Simulation summary

According to DFT-r2SCAN, Mg14ZnAl (space group P4/mmm) has a states at the Fermi level per eV per atom of its element (Zn 3d) of 0.004 and a states at the Fermi level per eV per atom of its element (Al 3p) of 0.51.